We ran DFT-r2SCAN on a substitutional La dopant (La_Nb) in niobium (1-in-32 replacement) and found that its density of states N(E) averaged over approximately EF ± 0.4 eV is 1.340 states/eV per atom.
When the (100) face of Ge2Si [C2] (slab thickness 8.3 Å, H-passivated) is calculated with DFT-r2SCAN (remark: doubtful: the cell isn't fully relaxed), the surface energy γ relative to the bulk crystal and gas-phase H2 is 0.386 J/m2.
When the (110) surface of MgHf4Zn5 [P4/mmm] (6.9 Å film) is calculated with PET-MAD-S 1.6 (machine-learned potential), the surface energy per unit area is 1.79 J/m2.
We ran DFT-PBEsol on the (11-20) surface of Cr2NbMoN4 [P3m1] (7.0 Å film) and found that its work function is 4.06 eV.